First-principles data

r²SCAN+rVV10 gives NbTiSe$_4$ (space group P2/m, no. 10) a V/N of 22.1 Å³/atom.
r²SCAN+U+rVV10 predicts that C$_2$H$_7$FeO$_8$P (space group P2$_1$/c, no. 14) has a modulus of rigidity (G) of 24.4 GPa, a Young's modulus E of 62.5 GPa, a lateral contraction ratio ν of 0.28, a theoretical density of 2.56 g/cm³, a bulk modulus of 43.8 GPa and a universal anisotropy of 0.75.
DFT (r2SCAN) gives AgAu4Zn2 (space group I4/mmm) a 4d-projected electron count per Ag site in the occupied bands of 9.8, a mean energy of the filled silver 4d states measured from the Fermi level of -5.24 eV, a 5d-projected electron count per Au site in the occupied bands of 9.8, a mean energy of the filled gold 5d states measured from the Fermi level of -4.72 eV, a 3d-projected electron count per Zn site in the occupied bands of 10 and a mean energy of the filled zinc 3d states measured from the Fermi level of -7.73 eV.
DFT (r2SCAN) gives Zn$_3$CuV (space group C2/m, no. 12) a nearest-neighbour V–V distance of 2.45 Å, a nearest-neighbour bond length d(Cu–Zn) of 2.53 Å and a nearest-neighbour Zn–Zn distance of 2.60 Å.